{"compound": "aqueous Ge-O scission with H₃PO₄ as the etching species (Ge(OH)-OGeOH cluster for GeO)", "system": "microsolvated by 3 extra waters, 1 mol/L etchant, associative route", "method": "r2SCAN-D4/SMD//B3LYP-D4", "remark": "this method missed its lab check; the change with temperature is unreliable; counts from a minimum that may not be reached; rough, as its top isn't a saddle", "log10(k_Eyring/s⁻¹) per bond at 80 °C with 1 mol/L etchant": 7.9, "log10(k_Eyring/s⁻¹) per bond at 160 °C with 1 mol/L etchant": 8.6}
{"compound": "cleavage of the Si–N bond in the cluster model Si(OSiH₃)(NH₂)₂–NHSiH₃ of silicon oxynitride by HF₂⁻ and NH₄⁺ in water", "system": "3 additional explicit water molecules, 1 M preassociated etchant, associative pathway", "method": "PBE0-D3(BJ)/SMD//B3LYP-D4", "remark": "this method missed its lab check; the change with temperature is unreliable; probably overstates the barrier, as another protonated group would leave first; another path, with a much lower barrier, may be taken instead; ωB97M-V's Si-N barriers are far below those from measured etch rates", "log10 of the pseudo-first-order Eyring rate constant per bond in s⁻¹ at 80 °C and 1 mol/L preassociated etchant": 4.3}
{"compound": "aqueous cleavage of the Ge-O bond of Ge(GeH3)2(OH)-OGeH3 (a cluster model of germanium's native oxide) by H2O2 (keeping its O-O bond)", "system": "microsolvated by 3 extra waters, 1 mol/L etchant, associative route", "method": "PBE0-D3(BJ)/SMD//B3LYP-D4", "remark": "this method missed its lab check; the change with temperature is unreliable", "log10(k_Eyring/s⁻¹) per bond at 80 °C with 1 mol/L etchant": -1.4}
{"compound": "Ge–H bond of GeH(SiH₃)₂–H, a SiGe cluster model, cleaved by F⁻ with NH₄⁺ in water", "system": "adduct-free direct pathway, 1 M etchant as a preformed complex, 3 added explicit waters", "method": "r2SCAN-D4/SMD//B3LYP-D4", "remark": "this method missed its lab check; the change with temperature is unreliable; ωB97M-V's barriers for Ge and SiGe are far above those from measured etch rates", "log10 of the pseudo-first-order Eyring rate constant per bond in s⁻¹ at 80 °C and 1 mol/L preassociated etchant": -8.0}